At the RPBE level, an ordered alloy with Ga substituting for 1 of 16 Cu atoms in Cu (copper) (space group Fm-3m, #225) (neutral Cu15Ga cell of symmetry Im-3m, in tension along [110], other stresses relaxed) (remark: not checked against measurements; earlier instabilities weren't tested) shows an ideal tensile strength (first peak of the true stress) of 4.20 GPa, an engineering tensile strain at the peak stress of 7.5 % and a change in the ideal tensile strength from the pure host's of -5.1 %.